First-principles data

At the r2SCAN ΔSCF level, a Zn atom (neighbours O at 2.00, 2.01, 2.07, 2.11 and 2.12 Å; nearest metal Zn at 3.08 Å) in melt-quenched amorphous InGaZnO$_{4}$ (quench rate 3 K/ps) (defect-free, quenched sample 1) (remark: not checked against measurements; a learned potential made the glass) shows a Zn 2p binding energy relative to the average for zinc in the defect-free film of -0.12 eV.